First-principles data

Li3GdAs2 (space group P-3m1) was studied in PBE0, where its net magnetic moment equals 1.2 μB/atom.

Within r2SCAN+D3(BJ), MgZn4Se3Te2 (space group Cm) (remark: doubtful: it includes the strain energy of another functional's geometry) is found to have a formation energy of -0.8 eV/atom.

Within vdW-DF-cx, NaAgLiSb (space group P63mc) is found to have a volume of 22 Å³/atom.

Within r2SCAN meta-GGA, ordered LuW0.5Mo0.5 (space group P4mm) is found to have a phonon-limited resistivity at 300 K of 23 μΩ cm.

Ti2HfC3 (space group Immm) was studied in HISS, where its elastic Debye temperature equals 765.8 K.

cubic VFeSb was studied in GW (G0W0 from PBEsol), where its calculated band gap equals 0.5 eV.

Within r2SCAN meta-GGA, NaLi5TePo2 (space group Imm2) is found to have a hole mass (harmonic mean over directions) of 0.464 m_e, a highest zone-centre vibration of the computed cell of 331.1 cm⁻¹ and an energy of mixing from Na6TePo2 and Li6TePo2 in the Immm structure of 18.46 meV/atom.

Cu2In4BiSbTe4 (space group C222) was studied in r2SCAN meta-GGA, where its volume equals 33 Å³/atom.

Cs2SeI4 (space group I4/mmm) (-1.2% biaxial strain in the (001) plane) was studied in HSE06 hybrid DFT, where its calculated smallest direct gap equals 2.612 eV, its energy relative to the unstrained cell equals 0.533 meV/atom and its mean in-plane stress, positive in tension equals -0.129 GPa.

Within r2SCAN+D3(BJ)-ATM, TiAu4 (space group I4/m) (+2.4% biaxial strain in the (110) plane) is found to have an energy relative to the unstrained cell of 10.99 meV/atom and a mean in-plane stress, positive in tension of 4.242 GPa.

Within HSE06 hybrid DFT, ordered Ba0.75Ca0.25 (space group Pmm2) is found to have a formation energy of 0.0 eV/atom.

Th4N4BrF3 (space group I4mm) was studied in DFT (PBEsol), where its calculated smallest direct gap equals 2.885 eV.

Y3Sc2InN6 (space group C2/m) (+3.6% uniaxial strain along [010]) was studied in r2SCAN meta-GGA, where its calculated band gap equals 1.0 eV.

Within r2SCAN meta-GGA, BaPb3S4 (space group Cmmm) (+1.6% uniaxial strain along [010]) is found to have a calculated smallest direct gap of 1.256 eV.

Si5C (space group I-4m2) was studied in DFT-LDA, where its density of states within about 0.2 eV of the Fermi level equals 0.052 states/eV per atom.

Within DD-r2SCANH, Na2PdH6 (space group Fm-3m) (+1% uniaxial strain along [001]) is found to have a calculated smallest direct gap of 5.961 eV.

Ba4GeP (space group P4/mmm) (+3.6% shear strain between [110] and [001]) was studied in HSE06 hybrid DFT, where its density of states within about 0.2 eV of the Fermi level equals 0.547 states/eV per atom, its energy relative to the unstrained cell equals 1.313 meV/atom and its shear stress equals 0.289 GPa.

When unstrained In0.5Ga0.5P (alloy, F-43m) is measured, the band gap is 1.92 eV (298 K, totally disordered alloy, near 1:1 Ga:In). ordered In0.5Ga0.5P (space group R3m) (on the lattice of InGaAs2) was studied in HSE06 hybrid DFT, where its calculated band gap equals 0.9 eV.

Within BEEF-vdW, Nb3Mo3IrAl (space group R3) is found to have a calculated band gap of 0.0 eV.

Experimentally, unstrained CdSnO3 (ilmenite, R-3) has a band gap of 3.07 eV. ilmenite cadmium metastannate (space group R-3) (+2.4% biaxial strain in the (10-10) plane) was studied in HSE06 hybrid DFT, where its calculated smallest direct gap equals 2.652 eV.

Mg2CdSe3 (space group Cmc21) was studied in WC, where its formation energy equals -1.0 eV/atom.

W6MoSn (space group Pm-3) was studied in DFT (PBEsol), where its bulk modulus equals 279 GPa.

Measurements on unstrained ZrO2 (tetragonal, P42/nmc) find a static permittivity of 26 (ceramic, 298 K, at 100 kHz). Within r2SCAN+D3(BJ), ZrO2 (space group P42/nmc) (+4.5% shear strain between [100] and [001]) is found to have a static dielectric constant of 42.

In2Al2AsSb3 (space group P-4m2) was studied in r2SCAN meta-GGA, where its mean electron effective mass equals 0.06 m_e.

α-dimagnesium tricarbide (-1.2% biaxial strain in the (001) plane) was studied in DSH, where its calculated band gap equals 3.1 eV.

Within PET-OMat-S (machine-learned potential), La2IrNi2 (space group Immm) is found to have a lowest optical phonon at the zone centre (negative if imaginary) of 73.14 cm⁻¹.

Within SevenNet-0 (machine-learned potential), Ca6MgCd3In2 (space group I4mm) is found to have a formation energy of -0.4 eV/atom.

Within PET-OMAD-S+D3(BJ) (machine-learned potential), ordered AlSb0.25As0.75 (space group P21) is found to have a formation energy of -0.2 eV/atom.

Hf2Ti3Ir (space group R-3m) was studied in revTPSS (remark: doubtful: it includes the strain energy of another functional's geometry), where its formation energy equals -0.4 eV/atom.

Within HSE06 hybrid DFT, NaLiS (space group P42/mmc) is found to have a density of 1.743 g/cm³, a mean distance to the nearest neighbour of 2.677 Å, a lattice constant a of 4.373 Å, a lattice constant c of 6.179 Å and a mean distance from the S site to its 8 nearest neighbours of 2.677 Å.

Cs2ThBrCl4I (space group I4mm) was studied in DFT (PBEsol), where its mean electronic relative permittivity equals 3.058, its long-wavelength refractive index (mean over directions) equals 1.749 and its birefringence (extraordinary less ordinary index) equals 0.041.

caesium tin bromide (CsSnBr3) (space group I4/mcm) was studied in HSE06 hybrid DFT, where its calculated band gap equals 1.2 eV.